When the (101) surface of chalcopyrite AgGaS2 (I-42d) (ending in S over Ga, from the bulk band edges) is calculated with DFT (r2SCAN), the EA is 4.57 eV.
When the monoclinic Ba3Se4I2 (001) surface (C2/c, No. 15) (terminated by a half-occupied layer of Se over I, from the bulk band edges) is calculated with r2SCAN+rVV10, the EA is 3.81 eV.
We ran r2SCAN+U on the orthorhombic FeYO3 (121) surface (terminated by O over 2 O, O and O, from the bulk band edges) and found that its EA is 3.81 eV.
We ran hybrid DFT (HSE06) on the (100) surface of Ge5Si11 (Cm) (ending in GeSi3 over GeSi3, GeSi3, GeSi3 and GeSi3, from the bulk band edges) and found that its EA is 4.06 eV.
We ran DFT (r2SCAN) on the orthorhombic GdLa7O12 (101) surface (I212121, No. 24) (terminated by La over LaGdO6, from the bulk band edges) and found that its EA is 0.56 eV.
When the orthorhombic ordered Cd0.5Zn0.5Se (010) surface (Pmn21, No. 31) (terminated by CdSe over CdSe, from the bulk band edges) is calculated with hybrid DFT (HSE06), the EA is 4.28 eV.
When the orthorhombic GaNaH4 (010) surface (Cmcm, No. 63) (terminated by 2 H over NaGa, from the bulk band edges) is calculated with DFT (r2SCAN), the EA is 1.58 eV.
When the orthorhombic Al4BaO7 (010) surface (Pmn21, No. 31) (terminated by 2 O over BaAl2, from the bulk band edges) is calculated with hybrid DFT (HSE06), the EA is 2.04 eV.
When the (101) surface of Ba6Fe8S15 (I4/m) (ending in half a plane of S over Fe, from the bulk band edges) is calculated with DFT (r2SCAN), the EA is 4.51 eV.
When the (110) surface of CeRu4P12 (Im-3) (ending in 2 P over Ru2P2, from the bulk band edges) is calculated with DFT (r2SCAN), the EA is 4.68 eV.
We ran r2SCAN+rVV10 on the tetragonal SnIn2MgAs4 (110) surface (I-42m, No. 121) (terminated by In2As2 over MgSnAs2, from the bulk band edges) and found that its EA is 4.71 eV.
When the (010) surface of La2Cu2O5 (Pbam) (ending in O over La, from the bulk band edges) is calculated with DFT (r2SCAN), the EA is 3.60 eV.
When the monoclinic Cu2SiTe3 (11-1) surface (Cc, No. 9) (terminated by 2 Cu over Te, from the bulk band edges) is calculated with hybrid DFT (HSE06), the EA is 4.19 eV.
We ran DFT (r2SCAN) on the rhombohedral ScBi3O6 (11-20) surface (R-3, No. 148) (terminated by Bi over O, from the bulk band edges) and found that its EA is 2.05 eV.
We ran r2SCAN+U on the (10-1) surface of Nd2CoMnO6 (P21/c) (ending in O over O and O, from the bulk band edges) (remark: 4f levels left out) and found that its EA is 3.99 eV.
We ran hybrid DFT (HSE06) on the (001) surface of KInP2O7 (P21/c) (ending in half a plane of O over O, from the bulk band edges) and found that its EA is 2.58 eV.
When the trigonal ordered Ge0.5Si0.5O2 (01-12) surface (P3121, No. 152) (terminated by O over O, from the bulk band edges) is calculated with hybrid DFT (HSE06), the EA is 2.84 eV.
We ran hybrid DFT (HSE06) on the (001) surface of GeSi3 (P-4m2) (ending in Ge over Si, from the bulk band edges) and found that its EA is 4.18 eV.
We ran hybrid DFT (HSE06) on the (31-1) surface of Cs2Li3I5 (C2/m) (ending in Li over Cs, from the bulk band edges) and found that its EA is 1.02 eV.
We ran r2SCAN+U on the 12R-CrNaCs2F6 (01-12) surface (terminated by Cs over F, from the bulk band edges) and found that its EA is 0.82 eV.
We ran hybrid DFT (HSE06) on the monoclinic GaCuTeS (110) surface (Cc, No. 9) (terminated by Cu over Te, from the bulk band edges) and found that its EA is 3.86 eV.
We ran r2SCAN+rVV10 on the tetragonal Sn2KCl5 (001) surface (I4/mcm, No. 140) (terminated by a half-occupied layer of K over 2 Cl, from the bulk band edges) and found that its EA is 2.20 eV.
We ran hybrid DFT (HSE06) on the triclinic K2CdSbS4H (001) surface (P-1, No. 2) (terminated by H over S, K and Cd, from the bulk band edges) and found that its EA is 2.31 eV.
We ran DFT (r2SCAN) on the monoclinic Cs3Sb2N3O9F6 (100) surface (C2/c, No. 15) (terminated by O over O and CsNF, from the bulk band edges) and found that its EA is 2.76 eV.